Crystal, Symmetry, Case, Functional, Remark, Result
tetragonal STO, -, "iridium atom occupying a titanium lattice site, charge +1, spin 1, about C1 symmetry, nucleus: Ti with 6 O at 1.86 to 2.11 Å, 3.99 Å from the atom with the most spin, mean of 2 alike", PBEsol on HSE06 geometries, some of the distortion may be the host's own, net spin within the atom's Voronoi cell 0.004 electrons
4H-SiC, P63mc, "B on Si's site next to Cl on C's site, 4H polytype, charge -1, spin 1/2, on the hexagonal site of C and the quasi-cubic site of Si, about C1 symmetry, nucleus: Si with 3 C at 1.83 to 1.84 Å and 1 Cl at 2.44 Å, with the most spin", DD-PBE0 on HSE06 geometries, -, net spin within the atom's Voronoi cell 0.293 electrons
monoclinic hafnia, -, "zirconium atom occupying a hafnium lattice site complexed with a niobium atom occupying a hafnium lattice site, charge -1, spin 1, about C1 symmetry, nucleus: Hf with 7 O at 2.04 to 2.26 Å, 3.41 Å from the atom with the most spin", HSE06 hybrid DFT, -, net spin within the atom's Voronoi cell 0.008 electrons; integrated d spin density inside the atomic PAW sphere 0.007 electrons
A-lanthana, -, "nitrogen atom occupying an oxygen lattice site complexed with a nitrogen atom occupying an oxygen lattice site, charge +2, spin 1, on the O site with 6 La at a mean 2.73 Å and the O site with 4 La at a mean 2.39 Å, about Cs symmetry, nucleus: N with 1 N at 1.26 Å and 3 La at 2.46 to 2.61 Å, part of the defect, 1.26 Å from the atom with the most spin", r2SCAN on HSE06 geometries, -, net spin within the atom's Voronoi cell 0.788 electrons
silicon-I, -, "substitutional tellurium impurity complexed with a substitutional aluminum impurity, charge 0, spin 1/2, about C3v symmetry, nucleus: Si with 4 Si at 2.35 to 2.36 Å, 5.76 Å from the atom with the most spin, mean of 6 alike", HSE06 hybrid DFT, the cell is far too small for this state, net spin within the atom's Voronoi cell 0.007 electrons; spin-up minus spin-down s occupation in the atom's PAW sphere 0.002 electrons; p contribution to the site's PAW-sphere spin magnetisation 0.001 electrons
HfZrO4 (HZO), Pc, "tungsten atom occupying a hafnium lattice site complexed with a lanthanum atom occupying a zirconium lattice site, polar orthorhombic phase, Hf and Zr in alternate (001) planes, charge -1, spin 1, about C1 symmetry, nucleus: W with 7 O at 1.93 to 2.26 Å, part of the defect and with the most spin", DD-PBE0 on HSE06 geometries, -, net spin within the atom's Voronoi cell 1.485 electrons
monoclinic ZrO2, P21/c, "C on O's site next to Ca on Zr's site, charge -1, spin 1/2, on the O site with 3 Zr at a mean 2.09 Å, about C1 symmetry, nucleus: C with 1 O at 1.44 Å and 2 Zr at 2.15 to 2.25 Å, part of the defect and with the most spin", r2SCAN on HSE06 geometries, -, net spin within the atom's Voronoi cell 0.690 electrons
zinc-blende indium phosphide, F-43m, "sodium atom occupying an indium lattice site, charge -1, spin 1/2, about C3v symmetry, nucleus: In with 4 P at 2.55 to 2.56 Å, 6.18 Å from the atom with the most spin, mean of 3 alike", HSE06 hybrid DFT, -, net spin within the atom's Voronoi cell 0.006 electrons; p contribution to the site's PAW-sphere spin magnetisation 0.007 electrons; integrated d spin density inside the atomic PAW sphere 0.002 electrons
C (carbon), Fd-3m, "substitutional germanium impurity complexed with a substitutional boron impurity, charge 0, spin 1/2, about C3v symmetry, nucleus: C with 3 C at 1.51 to 1.52 Å and 1 Ge at 1.78 Å, 2.97 Å from the atom with the most spin, mean of 3 alike", r2SCAN on HSE06 geometries, -, net spin within the atom's Voronoi cell 0.027 electrons
zircon (ZrSiO4), -, "phosphorus atom occupying a silicon lattice site complexed with a phosphorus atom occupying a silicon lattice site, charge +1, spin 1/2, about Cs symmetry, nucleus: P with 4 O at 1.52 to 1.55 Å, part of the defect, 3.7 Å from the atom with the most spin", HSE06 hybrid DFT, this charge is never the stable one, net spin within the atom's Voronoi cell 0.008 electrons; p contribution to the site's PAW-sphere spin magnetisation 0.004 electrons; integrated d spin density inside the atomic PAW sphere 0.003 electrons
wurtzite gallium nitride, P63mc, "scandium atom occupying a gallium lattice site complexed with an iron atom occupying a gallium lattice site, charge 0, spin 5/2, about C1 symmetry, nucleus: Sc with 4 N at 2.05 to 2.07 Å, part of the defect, 3.21 Å from the atom with the most spin", PBEsol on HSE06 geometries, -, net spin within the atom's Voronoi cell 0.039 electrons
zinc-blende GaP, F-43m, "Mg on Ga's site next to Mg on Ga's site, charge -1, spin 1/2, about C2v symmetry, nucleus: P with 4 Ga at 2.36 to 2.37 Å, 7.71 Å from the atom with the most spin, mean of 2 alike", r2SCAN on HSE06 geometries, probably depends on the cell's size, net spin within the atom's Voronoi cell 0.025 electrons
β-gallium(III) oxide, C2/m, "hafnium atom occupying a gallium lattice site complexed with a beryllium atom occupying a gallium lattice site, charge +1, spin 1/2, on the Ga site with 4 O at a mean 1.84 Å and the Ga site with 6 O at a mean 2.00 Å, about C1 symmetry, nucleus: Hf with 6 O at 2.02 to 2.13 Å, part of the defect, 4.68 Å from the atom with the most spin", PBEsol on HSE06 geometries, -, net spin within the atom's Voronoi cell 0.000 electrons
hafnon (hafnium silicate), -, "missing oxygen atom complexed with a phosphorus atom occupying a silicon lattice site, charge 0, spin 1/2, about Cs symmetry, nucleus: P with 3 O at 1.61 to 1.64 Å, part of the defect, 3.06 Å from the atom with the most spin", PBEsol on HSE06 geometries, this charge is never the stable one, net spin within the atom's Voronoi cell 0.143 electrons